r²SCAN on HSE06 geometries predicts that the Zn-Zn pair (Zn(Si)–Zn(Si)) in diamond cubic silicon (charge 0, spin 1, about D3d symmetry, nucleus: Si with 3 Si at 2.34 to 2.36 Å and 1 Zn at 2.38 Å, with the most spin, mean of 6 alike) (remark: the ground state is unsure; probably depends on the cell's size) has a Voronoi atomic spin population ρ of 0.101 electrons.

PBEsol on HSE06 geometries predicts that H at an interstitial site (Hᵢ) in 4H-silicon carbide (4H polytype, charge 0, spin 1/2, about C3v symmetry, nucleus: Si with 4 C at 1.88 to 1.89 Å, 2.48 Å from the atom with the most spin, mean of 3 alike) (remark: this charge is never the stable one) has a Voronoi atomic spin population ρ of 0.004 electrons.